First-principles data

Compound, Space group, Theory, Result
BaLa2Co, R3m, LAK, density of states within about 0.2 eV of the Fermi level 0.954 states/eV per atom; mean Fermi velocity 3.074 10⁵ m/s
Co2Al2PbSi, Imma, r²SCAN+rVV10, net moment 0.19 μB/atom